DFT results

With r2SCAN ΔSCF, we obtain for an O atom (neighbours Ga at 1.96 Å (which has 4 O), In at 2.12 Å (5 O), Zn at 2.16 Å (4 O), In at 2.23 Å (5 O); 2.07 Å from the defect) at an O vacancy holding one H (charge -1; as H on metal; the missing O was bonded to 1 In, 2 Ga and 1 Zn; nearest metals Ga at 1.8 Å, Ga at 2.1 Å, In at 2.3 Å, Zn at 2.4 Å and In at 3.7 Å) in am-InGaZnO4 (remark: not checked against measurements; a learned potential made the glass; metals trap two of the electrons, and in HSE06 such forms are almost never as stable as charge +1; without the cell's charged background, about 0.2 eV higher per unit of positive charge) an oxygen 1s core-level binding energy minus its mean value in the film without defects of 0.60 eV.